WC predicts that Ru (pressurized to 4 GPa) has an average DOS within approximately ±0.2 eV of the Fermi level of 0.787 states/eV per atom and a Fermi-surface average of vF of 6.631 10⁵ m/s. LAK gives PdAuSn2 (space group P-3m1, trigonal) (+1% uniaxial strain parallel to [0001]) an average DOS within approximately ±0.2 eV of the Fermi level of 0.341 states/eV per atom, a Fermi-surface average of vF of 9.889 10⁵ m/s, a total energy per atom referenced to zero strain of 0.713 meV/atom and a uniaxial stress (+ tensile, − compressive) of 0.951 GPa. DFT-LDA predicts that WMo2Pt6 (space group C2/m, monoclinic) has an average DOS within approximately ±0.2 eV of the Fermi level of 0.554 states/eV per atom. DFT (PBEsol) gives GaAl2 (space group P-3m1, trigonal) an average DOS within approximately ±0.2 eV of the Fermi level of 0.384 states/eV per atom and a Fermi-surface average of vF of 13.64 10⁵ m/s. DFT (PBE) gives Cr2NCl (space group P3m1, trigonal) (remark: doubtful) an average DOS within approximately ±0.2 eV of the Fermi level of 1.070 states/eV per atom and a Fermi-surface average of vF of 1.455 10⁵ m/s. rSCAN gives CoFe (space group Pm-3m) (+2% uniaxial strain along [111]) an average DOS within approximately ±0.2 eV of the Fermi level of 0.372 states/eV per atom, a Fermi-surface average of vF of 5.601 10⁵ m/s, a spin polarisation near the Fermi level of -25.98 %, a largest local spin magnetic moment μ_spin of 3.049 μB, a total energy per atom referenced to zero strain of 4.544 meV/atom and a uniaxial stress (+ tensile, − compressive) of 6.586 GPa. In the lab, unstrained Fe0.5Co0.5 (B2, Pm-3m) shows an ordered moment of 3 μB (for Fe, ordered alloy, approximate value, polarised neutron diffraction). AM05 predicts that TiPdGe (space group P-62m, hexagonal) has an average DOS within approximately ±0.2 eV of the Fermi level of 0.483 states/eV per atom. DFT (PBE) predicts that ZrW2TiSi4 (space group Pmm2, orthorhombic) (pressurized to 8 GPa) has an average DOS within approximately ±0.2 eV of the Fermi level of 0.375 states/eV per atom. DFT (PBEsol) predicts that CrSb (space group F-43m, cubic) (pressurized to 10 GPa) has an average DOS within approximately ±0.2 eV of the Fermi level of 0.443 states/eV per atom, a Fermi-surface average of vF of 5.303 10⁵ m/s, a spin polarisation near the Fermi level of 86.60 %, a largest local spin magnetic moment μ_spin of 2.857 μB and an enthalpy difference with respect to the P63/mmc structure of 1049 meV/atom. Measurements on CrSb (P63/mmc) at ambient pressure find an ordered moment of 2.7 μB (for Cr, 298 K, neutron diffraction). DFT (PBE) gives WTaSi4 (space group Cmmm, orthorhombic) an average DOS within approximately ±0.2 eV of the Fermi level of 0.238 states/eV per atom. DFT-LDA predicts that a sheet of ZrTe2 has an average DOS within approximately ±0.2 eV of the Fermi level of 0.345 states/eV per atom. DFT (PBEsol) predicts that Hf2InC MAX phase (space group P63/mmc) has an average DOS within approximately ±0.2 eV of the Fermi level of 0.247 states/eV per atom.